At the r2SCAN+rVV10 level, isopropoxodimethylaluminium adsorbed on a full inhibitor layer of acetylacetone (enol) (bound by Hacac + OH* → C5H7O2* + H2O; 3.6 per nm²) on non-crystalline Al₂O₃ with 7.2 surface OH groups per square nanometer (surface cell area 1.11 nm²) (remark: one patch of a glass that a learned potential made; the slab has a lower form) shows a minimum Al(molecule)–O(inhibitor) distance of 1.87 angstrom, a height of the precursor Al atom above the topmost heavy atom of the undisturbed layer of 0.0 angstrom and a net Bader charge on the adsorbed molecule of 0.04 e.
According to r2SCAN+rVV10, trimethylaluminium adsorbed on a full inhibitor layer of acetic acid (bound by AcOH → C2H3O2* + ½ H2; 7.6 per nm²), less one molecule per cell, on clean ruthenium (0001) surface (surface cell area 1.57 nm²) (remark: the inhibitors move aside, over an unknown barrier) has a minimum Al(molecule)–O(inhibitor) distance of 1.86 angstrom, a height of the precursor Al atom above the topmost heavy atom of the undisturbed layer of 1.8 angstrom and a net Bader charge on the adsorbed molecule of 0.01 e.